First-principles data

r2SCAN+rVV10 run on titanium adatom on niobium (110) (remark: functionals disagree on its spin) finished: d_min(adatom–Nb) at the lowest-energy adsorption site = 2.58 Å, height above the topmost atom of the clean surface at the most stable adsorption site = 1.90 Å, Bader charge at the lowest-energy site = 0.45 e, size of the adatom's Hirshfeld spin moment at its lowest-energy binding site = 1.51 μB